DFT results

Formula	Symmetry	Case	Theory	Tr(κ_L)/3 (r2SCAN, T = 300 K) [W/(m K)]	κ_lat along the lowest-conductivity axis (T = 300 K, BTE, r²SCAN) [W/(m K)]	Lattice thermal conductivity anisotropy ratio κ_max/κ_min at 300 K (BTE, r2SCAN)	Mean ratio of phonon line width to phonon frequency at 300 K (DFT-BTE, r2SCAN) [%]	Fractional contribution of intermode tunnelling to κ_ph at T = 300 K from the phonon Boltzmann equation in r2SCAN [%]
ZnGa2GeN4	I-4	temperature: 300	Boltzmann equation in r2SCAN	87.2	85.82	1.02	0.32	0.14
ordered KHgSbTe2.5Se0.5	No. 31	temperature: 300	Boltzmann equation in r2SCAN	0.26	0.20	1.48	6.78	31.39